rSCAN run on Br3 Cd1 Cl3 Rb1 Sb1 in P1 (remark: doubtful: it includes the strain energy of another functional's geometry) finished: energy of mixing from RbCdSbCl6 and RbCdSbBr6 in the P312 structure = -0.795 meV/atom
SevenNet-l3i5 (machine-learned potential) run on Au1 Cu1 Eu1 Ge2 in F222 finished: volume = 20 Å³/atom